DFT results

formula & space group & case & method & remark & result \\
\hline
TiMoTaO6 & P-31c & - & vdW-DF2 & - & magnetic moment per atom 0.33 Bohr magnetons per atom \\
monoclinic Zr$_{2}$CrWN$_{4}$ (zirconium chromium tungsten nitride) & No. 12 & - & SevenNet-l3i5 (machine-learned potential) & without LO-TO splitting & highest-frequency Γ mode without LO–TO splitting 456 cm⁻¹ \\
orthorhombic Ba-Pd-Sn compound BaPdSn$_{2}$ & No. 63 & - & r2SCAN meta-GGA & - & cell volume per atom 28.1 A^3/atom \\
NaLiZnTe2 & P3m1 & - & HSE06 hybrid DFT & - & cell volume per atom 26.5 A^3/atom \\
monoclinic La$_{2}$Mn$_{2}$CGa$_{2}$ & No. 12 & - & r2SCAN meta-GGA & - & near-Fermi-level density of states (DOS, window half-width ≈ 0.2 eV) 0.697 states/eV per atom; spin polarization near the Fermi level -16.88 %; maximum atom-resolved spin moment 2.760 Bohr magnetons \\
orthorhombic ordered Al$_{0.25}$Ga$_{0.75}$N & No. 25 & - & PET-OMat-S (machine-learned potential) & - & Debye temperature from elastic constants 670.2 K \\
tetragonal Gd$_{2}$MoO$_{2}$ (gadolinium molybdenum oxide) & No. 139 & with the lattice vectors of Gd$_{2}$BiO$_{2}$ & GGA-PBEsol & - & near-Fermi-level density of states (DOS, window half-width ≈ 0.2 eV) 0.925 states/eV per atom; spin polarization near the Fermi level -77.40 %; maximum atom-resolved spin moment 6.787 Bohr magnetons \\
Y2CuGe6 & Amm2 & -1% uniaxial strain along [010] & PET-OMat-S (machine-learned potential) & - & strain-induced change in total energy 0.657 meV per atom; uniaxial tensile stress (negative in compression) -1.035 GPa \\
tetragonal LaFeCN & No. 129 & at a pressure of 20 GPa & BLYP & - & near-Fermi-level density of states (DOS, window half-width ≈ 0.2 eV) 0.366 states/eV per atom \\
trigonal Mg$_{6}$SSe$_{4}$Te & No. 156 & - & MACE-MPA-0 (machine-learned potential) & - & cell volume per atom 27.6 A^3/atom \\
Mg2Ti2Ir2InAl & P-4m2 & -1% biaxial strain in the (001) plane & GGA-PBEsol & - & cell volume per atom 15.5 A^3/atom \\
Ba2SrP2O8 & R-3m & - & GGA-PBEsol & - & electron band mass 0.85 mₑ \\